Simulation summary

Calculations on GaSb with GGA-PBE yield a Vickers hardness (empirical model) of 4.304 GPa, a polycrystalline longitudinal sound velocity of 3.978 km s⁻¹, a transverse acoustic velocity v_T in polycrystalline form of 2.317 km s⁻¹ and a Debye temperature derived from elastic moduli of 246.4 K. As measured, it has a Knoop hardness of 448 kgf/mm² (zincblende, 300 K), a longitudinal speed of sound of 4.3 km/s, a transverse speed of sound of 2.52 km/s and a Debye temperature of 274 K (zincblende, 200 K, calorimetric).

Calculations on zinc-blende SnC (F-43m) with SevenNet-0 (machine-learned potential) yield a Vickers hardness (empirical model) of 11.09 GPa, a polycrystalline longitudinal sound velocity of 6.216 km s⁻¹, a transverse acoustic velocity v_T in polycrystalline form of 3.336 km s⁻¹ and a Debye temperature derived from elastic moduli of 436.1 K.

Calculations on Ge with Tersoff (force field) yield a Vickers hardness (empirical model) of 8.746 GPa, a polycrystalline longitudinal sound velocity of 5.359 km s⁻¹, a transverse acoustic velocity v_T in polycrystalline form of 3.296 km s⁻¹ and a Debye temperature derived from elastic moduli of 382.9 K. Measurements on Ge (Fd-3m) find a Vickers hardness of 780 kgf/mm² (diamond), a longitudinal speed of sound of 5400 m/s, a transverse speed of sound of 3.26 km/s and a Debye temperature of 370 K (diamond).

With PW91, we obtain for InSb a Vickers hardness (empirical model) of 3.018 GPa, a polycrystalline longitudinal sound velocity of 3.436 km s⁻¹, a transverse acoustic velocity v_T in polycrystalline form of 1.917 km s⁻¹ and a Debye temperature derived from elastic moduli of 192.2 K. As measured, it has a microindentation hardness of 225 kgf/mm², a longitudinal speed of sound of 3.7 km/s, a transverse speed of sound of 1.91 km/s (293 K) and a Debye temperature of 202 K.

Calculations on InAs with SCAN yield a Vickers hardness (empirical model) of 3.940 GPa, a polycrystalline longitudinal sound velocity of 4.082 km s⁻¹, a transverse acoustic velocity v_T in polycrystalline form of 2.162 km s⁻¹ and a Debye temperature derived from elastic moduli of 236.3 K. Experimentally, InAs (F-43m) has a Knoop hardness of 380 kgf/mm² (25 g load, orientation-dependent), a longitudinal speed of sound of 4.35 km/s, a transverse speed of sound of 2.35 km/s and a Debye temperature of 247 K (zinc blende).

With MACE-MPA-0 (machine-learned potential), we obtain for cubic B4PN3 (P-43m) a Vickers hardness (empirical model) of 15.52 GPa, a polycrystalline longitudinal sound velocity of 10.65 km s⁻¹, a transverse acoustic velocity v_T in polycrystalline form of 5.697 km s⁻¹ and a Debye temperature derived from elastic moduli of 962.7 K.

With GFN1-xTB (tight binding), we obtain for zinc-blende AlP a Vickers hardness (empirical model) of 5.721 GPa, a polycrystalline longitudinal sound velocity of 7.316 km s⁻¹, a transverse acoustic velocity v_T in polycrystalline form of 4.114 km s⁻¹ and a Debye temperature derived from elastic moduli of 490.2 K. In experiments on it, the Knoop hardness is 500 kgf/mm² (zincblende, 300 K) and the Debye temperature is 687 K (300 K).

With DFT-LDA, we obtain for cubic In4SbAs3 (P-43m) a Vickers hardness (empirical model) of 3.906 GPa, a polycrystalline longitudinal sound velocity of 3.960 km s⁻¹, a transverse acoustic velocity v_T in polycrystalline form of 2.122 km s⁻¹ and a Debye temperature derived from elastic moduli of 229.3 K.